Calculated properties

[DFT-PBE] PbK2SiTe4 (space group C2/m, monoclinic), (001)-plane biaxial strain: -0.75%: first-shell Te bond distance (max.) = 2.828 Å, εzz (z normal to the (001) plane) = 0.486 %
[DFT-PBE] Ge2BiSbTe5 (space group Cm, monoclinic), (010)-plane biaxial strain: +2%: first-shell Te bond distance (max.) = 3.623 Å, εzz (z normal to the (010) plane) = -0.185 %
[DFT-PBEsol] Te2V2O9 (space group Fdd2, orthorhombic), (001)-plane biaxial strain: +3%: first-shell Te bond distance (max.) = 1.946 Å, εzz (z normal to the (001) plane) = -1.019 %
[PBE+D3(BJ)] TaBiTe4 (space group Pmn21, orthorhombic), (001)-plane biaxial strain: +1.6%: first-shell Te bond distance (max.) = 3.148 Å, εzz (z normal to the (001) plane) = -1.476 %
[rev-vdW-DF2] W2Ti2SeSTe6 (space group Pm), +0.75% biaxial strain in the (001) plane: first-shell Te bond distance (max.) = 2.813 Å, εzz (z normal to the (001) plane) = -0.522 %
[DFT (LDA)] In4TeSe2S (space group Fmm2): first-shell Te bond distance (max.) = 2.791 Å
[PBE+D3(BJ)] Sb4Se3Te3 (space group C2/m), at 3 GPa: first-shell Te bond distance (max.) = 3.039 Å, volume change = -6.166 %
[DFT-PBE] marcasite FeTe2 (space group Pnnm), -2% uniaxial strain along [010]: first-shell Te bond distance (max.) = 2.566 Å, avg. transverse strain εT = 0.325 %
[DFT-PBEsol] VBiTe4 (space group P2/m, monoclinic), (001)-plane biaxial strain: -3.6%: first-shell Te bond distance (max.) = 2.670 Å, εzz (z normal to the (001) plane) = 2.517 %
[DFT-PBE] ZnCdTe2 (space group Pmm2, orthorhombic): first-shell Te bond distance (max.) = 2.848 Å
[DFT (r2SCAN)] In8SeSTe6 (space group Cmm2), at 2 GPa: first-shell Te bond distance (max.) = 2.820 Å, volume change = -7.410 %
[DFT-PBEsol] Sc4Se3Te3 (space group C2, monoclinic): first-shell Te bond distance (max.) = 2.936 Å
[DFT-PBEsol] MnRb2Te2 (space group Ibam, orthorhombic), (001)-plane biaxial strain: -2.25%: first-shell Te bond distance (max.) = 2.711 Å, εzz (z normal to the (001) plane) = 1.245 %
[PBE+D3(BJ)] AlInSe2Te (space group Cm, monoclinic), uniaxial [100] strain of -0.75%: first-shell Te bond distance (max.) = 3.240 Å, avg. transverse strain εT = 0.164 %
[PBE+D3(BJ)] VMo2WTe8 (space group Pm, monoclinic), (001)-plane biaxial strain: +1.2%: first-shell Te bond distance (max.) = 2.832 Å, εzz (z normal to the (001) plane) = -0.900 %
[PBE+D3(BJ)] BiSbSe2Te (space group C2/m, monoclinic), uniaxial [001] strain of -1%: first-shell Te bond distance (max.) = 3.190 Å, avg. transverse strain εT = 0.352 %
[DFT (r2SCAN)] ZnMg3Te4 (space group Cmmm, orthorhombic): first-shell Te bond distance (max.) = 3.150 Å